Computed values

ordered Cd0.5Zn0.5Cl2 (P2/m), nanosheet, number of layers: 3 by PBE+D3(BJ) => mean distance to the closest neighbouring atom 2.510 angstrom, thickness excluding van der Waals radii 14.64 angstrom, mean interlayer distance 5.883 angstrom
C1 Hf2 Si1 (Pmn21), point defect Bi_Si, 1 of 8 replaced by PBEsol => length of lattice vector a 3.205 angstrom, b-axis length 7.155 angstrom, c-axis lattice parameter 5.579 angstrom, average distance from the dopant site to its 9 nearest neighbors 2.961 angstrom, ΔV/V (per-atom volumes) 3.558 %
Ge1 Sn1 V1(010) (Fdd2), 11.2 Å thick layer by PBEsol => magnetic moment 0.23 μ_B/atom
low quartz (SiO2), (0001) surface, 5.5 Å thick layer by RPBE => conduction band minimum below the vacuum level 4.51 eV; vs measured: SiO2 (phase not stated): electron affinity = 0.9 eV